Computed values

Crystal  System  Functional  Remark  Result
dissociation of adsorbed CHCHCHCHCHO into adsorbed CHCHCHCHCO and H on Co(0001)  -  rev-vdW-DF2  not checked against measurements  energy of reaction with all species adsorbed separately -0.20 eV
bare (110) face of tungsten  reaction [O]* + MoCl5 → Cl* + [O]MoCl4* at a full inhibitor layer of CF3COOH (bound by CF3COOH → C2OF3* + O* + ½ H2; 3.4 per nm²), 1.48 nm² cell  rev-vdW-DF2//r2SCAN+rVV10  not checked against measurements; other bonds change too  ΔEr for forming the adsorbed products from the non-interacting reactants -1.54 eV; overall reaction energy, separated reactants to separated products -0.19 eV
bare (110) face of molybdenum  GaCl3 adsorbed on a full inhibitor layer of aniline (bound by aniline → C6H6N* + ½ H2; 2.6 per nm²), 1.54 nm² cell, gas at 10 Pa  transition-state theory on r2SCAN+rVV10  not checked against measurements; with estimated vibrations  log10(equilibrium coverage) of the molecularly adsorbed species at 250 °C, as a fraction of sites and with reactions neglected 0.0
a-GaZnO (Ga:Zn = 2:1)  O atom (bonded to 3 Ga; 3.79 Å from the defect) at interstitial H (charge -1; as a hydroxyl; nearest metals Ga at 2.5 Å, Ga at 2.5 Å, Zn at 2.6 Å, Zn at 2.7 Å and Ga at 3.1 Å)  r²SCAN  such values missed their lab check; a learned potential made the glass; metals trap two of the electrons, and in HSE06 such forms are almost never as stable as charge +1; includes a lasting rearrangement of the glass  C_Q(¹⁷O) 5.54 MHz; quadrupole asymmetry parameter η 0.63